Calculations on a substrate-free layer, 1.41 nm thick, parallel to the (112) plane of Al3Hf (I4/mmm, no. 139) (TiAl3-type structure, 6 atomic layers, 300 K, conduction along [11-1]) with PBEsol + non-self-consistent spin-orbit coupling on rescaled r²SCAN geometries (remark: not checked against measurements) yield a ballistic conductance per unit width at E − EF = -0.2 eV of 6.72 G₀/nm, a ballistic conductance per unit width at E − EF = -0.1 eV of 6.42 G₀/nm, a ballistic conductance per unit width at E − EF = +0.1 eV of 6.75 G₀/nm and a ballistic conductance per unit width at E − EF = +0.2 eV of 6.17 G₀/nm.
Calculations on a substrate-free layer, 1.09 nm thick, parallel to the (112) plane of NbP (I41md, no. 109) (thickness: 10 atomic layers, non-equivalent faces, top termination: Nb, top-side adsorbate: F (ordered, 3.4 atoms/nm²), T = 300 K, J ∥ [1-10]) with DFT-r2SCAN (remark: not checked against measurements; magnetic here, unlike the bulk, perhaps spuriously; functionals differ widely on its moments) yield a ballistic conductance divided by width (Gb/W) of 2.76 G₀/nm, a ballistic conductance normalised to cross-sectional area of 0.196 ×10¹⁵ S/m², a ballistic conductance per unit area normalised by its bulk value of 2.96, an electrical conductivity normalized to the bulk value for the same constant relaxation time of 1.21, a majority-spin ballistic conductance fraction G_maj/(G_maj + G_min) of 63 % and a ballistic conductance normalised by that of the bare film for the same transport direction of 1.13.